compound; symmetry; theory; result
Ca3MnNi8; R3m; r²SCAN; "ρλ product along the least favorable axis 25.4 ×10⁻¹⁶ Ω m²; charge-current spin polarization P_j 11 %"
PdAgAu6; P4/mmm; r²SCAN; "number of electrons in occupied 4d states per Pd atom 9.5; Pd 4d-band center vs. E_F (occupied states) -2.11 eV; number of electrons in occupied 4d states per Ag atom 9.9; Ag 4d-band center vs. E_F (occupied states) -4.53 eV; number of electrons in occupied 5d states per Au atom 9.8; Au 5d-band center vs. E_F (occupied states) -4.17 eV"